With r2SCAN, we obtain for monoclinic Na2CaHfTe4 in P2/m (at 6 GPa) a minimum optical phonon frequency ω_min at the Γ point (imaginary modes negative) of 51.76 cm-1.

Calculations on cubic PtNi7 in Fm-3m with PBEsol yield a minimum optical phonon frequency ω_min at the Γ point (imaginary modes negative) of 112.9 cm-1.

Calculations on tetragonal BaCuGe3 in I4mm with PBEsol yield a minimum optical phonon frequency ω_min at the Γ point (imaginary modes negative) of 100.2 cm-1, a ρ_ph(300 K) in the ab plane of 9.566 μΩ cm, a phonon resistivity ρ_ph parallel to c at T = 300 K of 63.26 μΩ cm, an electron-phonon coupling parameter of 0.268 and an average distance an electron travels between collisions at 300 K of 15.63 nm.

Calculations on rhombohedral Al5AsSb4 in R3m (at 3 GPa) with PET-MAD-S 1.6 (machine-learned potential) yield a minimum optical phonon frequency ω_min at the Γ point (imaginary modes negative) of 36.35 cm-1.

Calculations on TiNb2Cr in P4/mmm with r2SCAN yield a minimum optical phonon frequency ω_min at the Γ point (imaginary modes negative) of 87.70 cm-1.

With PET-OMat-S (machine-learned potential), we obtain for CsAuS3 in C2/c a minimum optical phonon frequency ω_min at the Γ point (imaginary modes negative) of 15.84 cm-1.

With PBEsol, we obtain for orthorhombic Ga3AlNAs3 in Pmm2 a minimum optical phonon frequency ω_min at the Γ point (imaginary modes negative) of 60.74 cm-1.

Calculations on orthorhombic LiSc2In in Cmcm with PBEsol yield a minimum optical phonon frequency ω_min at the Γ point (imaginary modes negative) of 37.51 cm-1.

Calculations on LaPt2Ge2 in I4/mmm (on the lattice of LaFe2Ge2) with PBEsol yield a minimum optical phonon frequency ω_min at the Γ point (imaginary modes negative) of 68.02 cm-1.

With r2SCAN, we obtain for orthorhombic Zn2N in Pnnm a minimum optical phonon frequency ω_min at the Γ point (imaginary modes negative) of 76.74 cm-1.

Calculations on tetragonal IrPd3Cu4 in P4/mmm with MACE-MPA-0 (machine-learned potential) yield a minimum optical phonon frequency ω_min at the Γ point (imaginary modes negative) of 61.34 cm-1.

Calculations on Sn2Ge2SSe3 in R3m (-1.5% uniaxial strain along [11-20]) with MACE-MPA-0 (machine-learned potential) yield a minimum optical phonon frequency ω_min at the Γ point (imaginary modes negative) of 39.80 cm-1.

Calculations on La2O2Se in I4/mmm (-0.5% biaxial strain in the (001) plane) with r2SCAN yield a minimum optical phonon frequency ω_min at the Γ point (imaginary modes negative) of 69.98 cm-1, a lattice thermal conductivity (κ_xx + κ_yy + κ_zz)/3 at 300 K of 9.408 W/(m·K), a phonon thermal conductivity perpendicular to the c-axis at 300 K of 11.67 W/(m·K), a κ_L along the c axis at 300 K of 4.889 W/(m·K) and an average lattice thermal conductivity of the isotopically pure crystal at 300 K of 9.605 W/(m·K).

With r2SCAN, we obtain for tetragonal Y3Rh2Ag in P4/mmm (+1.5% biaxial strain in the (001) plane, other dimensions held) a minimum optical phonon frequency ω_min at the Γ point (imaginary modes negative) of 51.89 cm-1.

Calculations on trigonal In2Al4P5As in P3m1 with r2SCAN yield a minimum optical phonon frequency ω_min at the Γ point (imaginary modes negative) of 42.95 cm-1, a mean electronic dielectric constant ε_∞ of 8.131, a zero-frequency electronic refractive index (directional average) of 2.852 and a linear birefringence (e-ray index minus o-ray index) of 0.030.

Calculations on orthorhombic Rb2K2SeS in Pmn21 (-1% biaxial strain in the (010) plane) with PBEsol yield a minimum optical phonon frequency ω_min at the Γ point (imaginary modes negative) of 47.91 cm-1, a mean electronic dielectric constant ε_∞ of 3.706 and a zero-frequency electronic refractive index (directional average) of 1.925.

Calculations on Sn4Se5 in I4/m (on the lattice of Sn4S5) with r2SCAN yield a minimum optical phonon frequency ω_min at the Γ point (imaginary modes negative) of 41.29 cm-1.

Calculations on orthorhombic Sc4AsSb3 in Cmmm with PBEsol yield a minimum optical phonon frequency ω_min at the Γ point (imaginary modes negative) of 75.44 cm-1.

With HSE06, we obtain for monoclinic Ag2CdSiSeTe3 in Cm (-3.6% biaxial strain in the (100) plane) a minimum optical phonon frequency ω_min at the Γ point (imaginary modes negative) of 25.82 cm-1.

With PBEsol, we obtain for monoclinic RbTaSCl4 in C2 a minimum optical phonon frequency ω_min at the Γ point (imaginary modes negative) of 30.93 cm-1, a mean electronic dielectric constant ε_∞ of 3.774 and a zero-frequency electronic refractive index (directional average) of 1.943.

Calculations on tetragonal SrFeN in P4/nmm with MACE-MPA-0 (machine-learned potential) (remark: doubtful: it relaxed to a cell whose proportions differ from the given one's by over 8%) yield a minimum optical phonon frequency ω_min at the Γ point (imaginary modes negative) of 14.14 cm-1.

With MACE-MPA-0 (machine-learned potential), we obtain for tetragonal CoCu5 in P4/mmm (on the lattice of CoPt5) a minimum optical phonon frequency ω_min at the Γ point (imaginary modes negative) of 54.67 cm-1.

With r2SCAN, we obtain for CoPtCu10 in C2/m (at 6 GPa) a minimum optical phonon frequency ω_min at the Γ point (imaginary modes negative) of 101.3 cm-1.

Calculations on VNb5N6 in P-62m with PET-OMat-S (machine-learned potential) yield a minimum optical phonon frequency ω_min at the Γ point (imaginary modes negative) of 189.8 cm-1.

Calculations on tetragonal NiSi (nickel monosilicide) in P4/nmm (on the lattice of PdSi) with LDA yield a minimum optical phonon frequency ω_min at the Γ point (imaginary modes negative) of 119.2 cm-1.

With r2SCAN, we obtain for orthorhombic MoCo2 in Immm (+2% biaxial strain in the (001) plane) a minimum optical phonon frequency ω_min at the Γ point (imaginary modes negative) of 144.8 cm-1.

With r2SCAN, we obtain for In4GaP3Sb2 in Imm2 a minimum optical phonon frequency ω_min at the Γ point (imaginary modes negative) of 33.68 cm-1, a lattice thermal conductivity (κ_xx + κ_yy + κ_zz)/3 at 300 K of 10.65 W/(m·K) and an average lattice thermal conductivity of the isotopically pure crystal at 300 K of 10.72 W/(m·K).

With r2SCAN, we obtain for CsLiZnF6 in P312 (+1.5% shear strain between [11-20] and [1-100]) a minimum optical phonon frequency ω_min at the Γ point (imaginary modes negative) of 56.86 cm-1.

With LDA, we obtain for tetragonal strontium titanium oxide in I4/mcm (+3.6% shear strain between [110] and [001]) a minimum optical phonon frequency ω_min at the Γ point (imaginary modes negative) of 65.33 cm-1.

With PBEsol, we obtain for tetragonal In2BP3 in I-4m2 (-1.5% uniaxial strain along [001]) a minimum optical phonon frequency ω_min at the Γ point (imaginary modes negative) of 50.49 cm-1, a lattice thermal conductivity (κ_xx + κ_yy + κ_zz)/3 at 300 K of 11.15 W/(m·K), a phonon thermal conductivity perpendicular to the c-axis at 300 K of 12.63 W/(m·K) and an average lattice thermal conductivity of the isotopically pure crystal at 300 K of 11.20 W/(m·K).

Calculations on tetragonal Ta2Ru3IrAl2 in P4mm with MACE-MPA-0 (machine-learned potential) yield a minimum optical phonon frequency ω_min at the Γ point (imaginary modes negative) of 67.77 cm-1.

Calculations on tetragonal NiPtAl2 in P4/mmm with GAM yield a minimum optical phonon frequency ω_min at the Γ point (imaginary modes negative) of 121.7 cm-1.